Computed values

PBEsol ΔSCF on r2SCAN+rVV10 geometries gives a surface Ru atom (bonded to H and 9 Ru, and to O of the adsorbate; level with the adsorbate-free surface's top heavy atom) beside reacted O3 (split into H2O2 (with H2 from the slab, on Ru) and O (on Ru)) on H_fcc/Ru(0001) at θ_H = 1 (θ = 0.99 nm⁻²) (remark: other products may be lower) a Ru 3d5/2 BE (vs. E$_{F}$, one-point calibration to experiment) of 280.01 eV and a Ru 3d5/2 chemical shift referenced to the substrate's own Ru 3d5/2 line of 0.02 eV.